First-principles data

Task: estimate the DFT-HSE06 result for the complex formed by an O vacancy defect and a Na atom occupying a Zn lattice site in ZnO (charge 0, spin 1/2, about Cs symmetry, nucleus: Na with 3 O at 2.16 to 2.18 Å, part of the defect, 3.27 Å from the atom with the most spin) (remark: this charge is never the stable one).
Answer: CQ(²³Na) 5.36 MHz, electric field gradient asymmetry parameter 0.17, net unpaired spin inside the atomic Voronoi polyhedron 0.094 electrons, s-projected spin magnetization within the atom's PAW sphere 0.006 electrons and p-projected spin magnetization within the atom's PAW sphere 0.006 electrons